Calculated properties

Within RPBE ΔSCF on r2SCAN+rVV10 geometries, a surface Mo atom (bonded to 14 Mo; 3.4 Å below the surface's top heavy atom; one of 16 alike) of Mo(110)-(2×1) with 0.5 ML of O in threefold hollow sites is found to have a binding energy of the Mo 3d5/2 photoemission line (zero at the Fermi level, calibrated using one measured line) of 227.99 eV and a binding energy offset of the molybdenum 3d5/2 photoemission peak from the substrate's own peak of 0.09 eV.